Task: estimate the RPBE-D3//r2SCAN+rVV10 result for aniline adsorbed on amorphous Ta2O5 with 4.7 OH per nm² (adsorbed without dissociation, 0.79/nm²) (remark: not checked against measurements; one small patch, and a learned potential made the glass; the surface is metastable, as it has a lower form).
Answer: binding energy to the surface (negative if bound) -1.25 eV

Task: estimate the HSE06//r2SCAN+rVV10 result for hexagonal 4H-SiC(11-20), initially bare, with O adsorbed at 29.8 per nm² (cell area 1.07 nm²) (remark: a rebuilt layer, which a real surface needn't reach; r2SCAN+rVV10 missed its lab check on level shifts).
Answer: ΔE_vac vs. the unmodified surface (referenced to the potential deep in the slab) 2.12 eV